DFT results

B-tantalum(V) oxide, Ta-site Pb
functional: DD-RSH-CAM
remark: this charge state isn't settled
nearest-neighbor Pb-O distance (charge state +1): 2.07 Å
Δr(Pb) from the lattice site, q = +1: 0.13 Å

normal spinel magnesium aluminum oxide, Al-site Pb
functional: r²SCAN
nearest-neighbor Pb-O distance (charge state +1): 2.11 Å
Δr(Pb) from the lattice site, q = +1: 0.00 Å